alpha-cristobalite GeO$_2$
functional: HSE
theoretical E$_g$ (direct): 5.497 eV
expt.: GeO2 (rutile, P42/mnm): band gap = 4.68 eV

Y$_4$RuIr$_2$ in R$\bar{3}$m, neutral Ir interstitial (Ir$_{i}$), 28-atom cell
functional: HSE
electronic DOS in a window of about ±0.4 eV centered on the Fermi energy: 0.366 states/eV per atom

Ta$_3$Nb$_2$TiC$_6$ in P$\bar{1}$, neutral C monovacancy (V$_{C}$) (next to 2 Nb, 3 Ta and 1 Ti), 24-atom cell
functional: r²SCAN+SOC
electronic DOS in a window of about ±0.4 eV centered on the Fermi energy: 0.316 states/eV per atom

Ti$_3$Ir$_2$NiInAl$_2$ in Amm2, neutral Ti monovacancy (V$_{Ti}$) (site 2 of 2), 27-atom cell
functional: r²SCAN
electronic DOS in a window of about ±0.4 eV centered on the Fermi energy: 0.544 states/eV per atom

WAlO$_4$ in C2/m, Re dopant on a W site (Re$_{W}$), 1 in 6
functional: HSE
length of lattice vector a: 9.099 Å
lattice parameter b: 5.689 Å
length of lattice vector c: 4.556 Å
average bond length at the dopant site (6 nearest neighbors): 1.964 Å
per-atom volume change ΔV/V$_0$: -0.223 %

B4C in Cm, Ga substituting for C (site 1 of 3), 1 in 12
functional: PET-OMat-S (machine-learned potential)
substitution energy E$_{sub}$: 2.85 eV

AuAg$_3$ in I4/mmm, neutral N at an interstitial site (N$_{i}$), 32-atom cell, Au-rich
functional: HSE
remark: doubtful: it includes the strain energy of another functional's geometry
defect formation enthalpy ΔH$_f$: 4.44 eV

Ta$_2$IrGa$_3$ in P6$_3$/mmc, neutral Ir monovacancy (V$_{Ir}$), 36-atom cell, from the pure elements
functional: GGA-PBEsol
defect formation enthalpy ΔH$_f$: 1.74 eV

YAu2Ga2 in Cmme, Zn substituting for Ga (4-fold site), 1 in 12
functional: SevenNet-l3i5 (machine-learned potential)
substitution energy E$_{sub}$: 0.12 eV

Rh2Ge, (100) film, about 11 Å thick
functional: LDA
vacuum work function: 4.85 eV

AuZnGe in F-43m, (110) surface, 4.3 Å film
functional: GGA-PBEsol
surface energy per unit area: 0.90 J/m2

TaRu$_5$Si$_4$ in P4/mmm, (110) facet, 4.1 Å film
functional: HISS
vacuum work function: 4.73 eV

Sr$_3$Au$_2$Pb$_4$ in C2/m
functional: rVV10
electronic DOS in a window of about ±0.4 eV centered on the Fermi energy: 0.412 states/eV per atom

RuIrCu2Al8 in P422, Co substituting for Cu (next to 8 Al and 2 Ru), 1 in 8
functional: r²SCAN+rVV10
substitution energy E$_{sub}$: -0.37 eV

Sn2SSe3 in P2/m, sheet, 2 layers
functional: r²SCAN+D3(BJ)
CBM depth below vacuum: 5.22 eV

ordered EuSe$_{1.5}$S$_{0.5}$ in Imm2
functional: r²SCAN
remark: doubtful: it includes the strain energy of another functional's geometry
heat of formation: -1.53 eV atom⁻¹